DFT results

Formula & Space group & Theory & Result & lab value \\
\hline
Nb5AlSn3 & P6_3/mcm & DFT (r2SCAN) & crystal density 8.38 g/cm³; decomposition energy ΔE_d (compound minus competing phases) 26 meV atom⁻¹; atomization energy per atom 5.29 eV/atom; total DOS at the Fermi energy 0.35 per eV per atom & - \\
BaZn2Cl6 & P-31m & r2SCAN+rVV10 & crystal density 3.41 g/cm³; decomposition energy ΔE_d (compound minus competing phases) 65 meV atom⁻¹; atomization energy per atom 3.39 eV/atom & - \\
Pt3In2 & P6_3/mmc & DFT-PBE & crystal density 13.97 g/cm³; decomposition energy ΔE_d (compound minus competing phases) -40 meV atom⁻¹; atomization energy per atom 4.73 eV/atom; total DOS at the Fermi energy 0.14 per eV per atom & - \\
CaFeIrSi2 & I-4m2 & DFT (r2SCAN) & crystal density 7.04 g/cm³; decomposition energy ΔE_d (compound minus competing phases) 20 meV atom⁻¹; atomization energy per atom 5.32 eV/atom; total DOS at the Fermi energy 0.38 per eV per atom & - \\
MgH2F4 & P2_1/c & r2SCAN+rVV10 & crystal density 2.67 g/cm³; decomposition energy ΔE_d (compound minus competing phases) 21 meV atom⁻¹; atomization energy per atom 4.03 eV/atom & - \\
AlGe14VO32 & Cmmm & r2SCAN+rVV10 & crystal density 6.01 g/cm³; decomposition energy ΔE_d (compound minus competing phases) 9 meV atom⁻¹; atomization energy per atom 5.28 eV/atom & - \\
BaPd2Si & Pnma & DFT-PBEsol & crystal density 7.08 g/cm³; total DOS at the Fermi energy 0.33 per eV per atom & - \\
NdRh2Sb2 & P4/nmm & DFT (r2SCAN) & crystal density 9.22 g/cm³; total DOS at the Fermi energy 0.48 per eV per atom & - \\
LaAc3 & Pm-3m & DFT-PBE & crystal density 7.87 g/cm³; atomization energy per atom 3.81 eV/atom; total DOS at the Fermi energy 2.12 per eV per atom & - \\
OsAl & P4/nmm & DFT-PBE & crystal density 12.74 g/cm³; atomization energy per atom 6.08 eV/atom; total DOS at the Fermi energy 0.78 per eV per atom & OsAl (Pm-3m): density = 13.288 g/cm³ (X-ray) \\
PbPtO2 & Imma & r2SCAN+rVV10 & crystal density 11.87 g/cm³; decomposition energy ΔE_d (compound minus competing phases) 11 meV atom⁻¹; atomization energy per atom 4.63 eV/atom & - \\
LaPd3 & P6_3/mmc & DFT (r2SCAN) & crystal density 10.12 g/cm³; decomposition energy ΔE_d (compound minus competing phases) 45 meV atom⁻¹; atomization energy per atom 4.83 eV/atom; total DOS at the Fermi energy 0.29 per eV per atom & - \\